Simulation summary

OH-terminated amorphous HfO2 (6.7 OH nm⁻²), tricarbonyl(trimethylenemethane)ruthenium adsorbed on a full inhibitor layer of ethanol (bound by EtOH + OH* → C2H5O* + H2O; 5.9 per nm²), less one molecule per cell,, 1.19 nm² of surface per supercell by r²SCAN+rVV10 (remark: one patch of a glass that a learned potential made) => shortest distance from the molecule's O to the surface's Hf 2.85 Å, height of the precursor's Ru above the undisturbed layer's top heavy atom -0.4 Å, net Bader charge of the adsorbed molecule -0.02 e